Calculations on GaAlS3 in Cc (+1.5% (001) biaxial strain, out-of-plane dimension fixed) with PBE+D3(BJ) yield a calculated band gap of 2.21 eV.
Calculations on Au2NiSn in Fm-3m with LDA yield a V/N of 16.0 A^3/atom.
Calculations on Sr2FeTeO6 in Fm-3m with PBE yield a calculated band gap of 0.00 eV.
Calculations on Mg2SnSiO6 in R3 with PBE+D3(BJ) yield a bulk elastic modulus of 165 GPa.
Calculations on Cu2CdSnO4 in P-3m1 (at 5 GPa) with PBEsol yield a N(EF) of 0.365 states/eV per atom, a degree of spin polarisation around EF of -43.70 % and a largest local spin magnetic moment μ_spin of 0.161 μ_B.
With GFN1-xTB (tight binding), we obtain for TaMo3S8 in Imm2 (-1.5% (010) biaxial strain) (remark: doubtful: it relaxed to a cell whose proportions differ from the given one's by over 8%) a V/N of 17.0 A^3/atom.
With PBE, we obtain for ScPb2AsO6 in Fm-3m a mass per unit volume of 8.272 g cm⁻³, an average nearest-neighbor distance of 2.090 Å, a lattice parameter a of 7.969 Å and an average of the 6 shortest interatomic distances from the As site of 1.880 Å.
With PBEsol, we obtain for lanthanum hexaboride in Pm-3m a lattice parameter a of 4.131 Å, a mass per unit volume of 4.800 g cm⁻³, an average nearest-neighbor distance of 1.847 Å, a shortest La–neighbor distance in the first coordination shell of 3.035 Å and a longest La–X distance (X = first-shell neighbor) of 3.035 Å. Experiment gives LaB6 (Pm-3m) a = 4.156 Å (cubic hexaboride) and a density of 4.76 g/cm³ (cubic, 298 K).
With rev-vdW-DF2, we obtain for Janus SnSSe in P3m1 a bulk elastic modulus of 34 GPa.
With PBE, we obtain for Pb2HfTiO6 in Fm-3m a calculated band gap of 2.46 eV.
Calculations on NbN in P63mc with r²SCAN (remark: doubtful: it includes the strain energy of another functional's geometry) yield a formation enthalpy of -0.95 eV/atom. In experiments on NbN (phase not stated), the formation enthalpy is -56.2 kcal/mol (298 K).
With MACE-MPA-0 (machine-learned potential), we obtain for LaBiAl2O6 in P42/mcm a largest normal-mode wavenumber at the simulation cell's Brillouin-zone center of 698.4 cm⁻¹ and an E − E(I-42m ordering) of 1.275 meV/atom.
With r²SCAN, we obtain for hcp Ir in P63/mmc (+1% biaxial strain in the (0001) plane) (remark: doubtful) a Fermi-surface average of vF of 5.123 10⁵ m/s and an energy difference ΔE with respect to the unstrained lattice of 5.418 meV/atom.
Calculations on K3NdV2O8 in P21/m with PBE+U yield a formation enthalpy of -2.71 eV/atom.
Calculations on GeHfO3 in Amm2 with SevenNet-0 (machine-learned potential) yield a V/N of 14.0 A^3/atom.
Calculations on InAl2PAs2 in I-4m2 with LDA (VWN) yield a hole effective mass (harmonic mean over directions) of 0.185 m_0.